First-principles data

formula & functional & result \\
\hline
tetragonal scandium vanadate (101) grown on cubic gallium arsenide (110) & r2SCAN+rVV10 & work per unit area to separate the interface into two free surfaces 0.420 J m⁻²; shortest nearest-neighbor distance across the interface 2.05 Å; interface dipole barrier -0.913 eV \\
Im-3m Fe(100) on P4/mmm BaNb4O6(001) & r2SCAN+rVV10 & work per unit area to separate the interface into two free surfaces 2.73 J m⁻²; shortest nearest-neighbor distance across the interface 1.96 Å; Φ(Fe) − Φ(BaNb$_4$O$_6$) 0.605 eV \\